Computed values

α-gallium oxide, Er_Ga
functional: DFT (r2SCAN)
QTAIM charge of the Er atom with the defect in the 0 charge state: 2.17 e